Simulation summary

clean NiAl(110), W atom (bonded to 6 Cl, and to 2 Ni and 2 Al of the surface) of intact adsorbed WCl6, coverage 1.08 per nm² | PBEsol ΔSCF on r2SCAN+rVV10 geometries (remark: not checked against measurements; partly dissociated, with a bond stretched by over 18%; may be in another magnetic state; at best metastable, as a reacted form is lower; less sure for a transition metal in a compound) | core-level W 4f7/2 binding-energy shift (relative to W bonded to 6 Cl in gaseous WCl6, after adding the adsorbate-free surface's work function): -5.22 eV
Rh(111) (clean surface), W atom (in F4W; bonded to 4 F, and to Rh of the surface) of the adsorbed product of the step WF5* → WF4* + F* (earlier: WF6 dissociates at its bond to F), coverage 1.01 per nm² | PBEsol ΔSCF on r2SCAN+rVV10 geometries (remark: not checked against measurements; the product may have lower forms; less sure for a transition metal in a compound) | core-level W 4f7/2 binding-energy shift (relative to W bonded to 6 F in gaseous WF6, after adding the adsorbate-free surface's work function): -5.97 eV
OH-terminated bixbyite In$_2$O$_3$(111) with a bridging OH density of 3.4 nm⁻², W atom (in F5W; bonded to 5 F, and to O of the surface) of the adsorbed product of the step O-H* + WF6 → O-WF5* + HF, coverage 0.56 per nm² | PBEsol ΔSCF on r2SCAN+rVV10 geometries (remark: not checked against measurements; the product may have lower forms; less sure, as electrons probably drifted into a level that the hole pulls down; less sure for a transition metal in a compound) | core-level W 4f7/2 binding-energy shift (relative to W bonded to 6 F in gaseous WF6): -4.58 eV
gaseous tungsten hexachloride (WCl6), W atom (bonded to 6 Cl), isolated molecule | all-electron r2SCAN ΔSCF on r2SCAN+rVV10 geometries (remark: its lab check passed, but lacked some of these elements; less sure for a transition metal in a compound) | core-level W 4f7/2 binding-energy shift (relative to W bonded to 6 F in gaseous WF6): -2.75 eV
Ru(0001) with one hcp-bound O atom per four top-layer Ru atoms (2×2 periodicity), W atom (in Cl4W; bonded to 4 Cl, and to O and 2 Ru of the surface) of reacted WCl6 (split into Cl4W (on O and Ru) and 2 × Cl (on Ru)), coverage 0.99 per nm² | r2SCAN ΔSCF on r2SCAN+rVV10 geometries (remark: not checked against measurements; other products may be lower; less sure for a transition metal in a compound) | core-level W 4f7/2 binding-energy shift (relative to W bonded to 6 Cl in gaseous WCl6, after adding the adsorbate-free surface's work function): -5.08 eV | initial-state part of the W 4f7/2 shift (relative to W bonded to 6 Cl in gaseous WCl6, after adding the adsorbate-free surface's work function): -2.31 eV | final-state (screening) part of the W 4f7/2 shift (relative to W bonded to 6 Cl in gaseous WCl6, after adding the adsorbate-free surface's work function): -2.77 eV
(101)-oriented α-cristobalite SiO$_2$ with a single-silanol surface concentration of 4.9 × 10¹⁴ cm⁻², W atom (in F4H3N2W; bonded to 4 F and 2 N, and to O of the surface) of the adsorbed product of the step O-WF5* + N2H4 → O-WF4(NHNH2)* + HF (earlier: WF6 binds at O-H and loses F as HF), coverage 0.61 per nm² | HSE06 ΔSCF on r2SCAN+rVV10 geometries (remark: not checked against measurements; the product may have lower forms; less sure, as electrons probably drifted into a level that the hole pulls down; less sure for a transition metal in a compound) | core-level W 4f7/2 binding-energy shift (relative to W bonded to 6 F in gaseous WF6): -3.47 eV
amorphous InGaZnO4 with 6.9 OH per nm², W atom (in C8H19N2OW; bonded to 2 N and O, and to 2 O of the surface) of the adsorbed product of the step O-W(NtBu)2(NMe2)* + H2O → O-W(NtBu)2(OH)* + HNMe2 (earlier: W(NtBu)2(NMe2)2 binds at O-H and loses NMe2 as HNMe2), coverage 0.86 per nm² | r2SCAN ΔSCF on r2SCAN+rVV10 geometries (remark: not checked against measurements; one small patch, and a learned potential made the glass; the surface is metastable, as it has a lower form; the product may have lower forms; less sure for a transition metal in a compound) | core-level W 4f7/2 binding-energy shift (relative to W bonded to 4 N in gaseous W(NtBu)2(NMe2)2): 0.83 eV | initial-state part of the W 4f7/2 shift (relative to W bonded to 4 N in gaseous W(NtBu)2(NMe2)2): 1.64 eV | final-state (screening) part of the W 4f7/2 shift (relative to W bonded to 4 N in gaseous W(NtBu)2(NMe2)2): -0.81 eV
AlN(10-10), with one NH2 on each top Al and one H on each top N, W atom (in F5W; bonded to 5 F, and to 2 N of the surface) of reacted WF6 (split into F5H2NW (with NH2 from the slab, on N) and F (on Al)), coverage 1.08 per nm² | HSE06 ΔSCF on r2SCAN+rVV10 geometries (remark: not checked against measurements; other products may be lower; less sure, as electrons probably drifted into a level that the hole pulls down; less sure for a transition metal in a compound) | core-level W 4f7/2 binding-energy shift (relative to W bonded to 6 F in gaseous WF6): -5.03 eV